Simulation summary

We ran WC on trigonal TiCu2P2 (space group P-3m1) and found that its E_f is -0.52 eV atom⁻¹.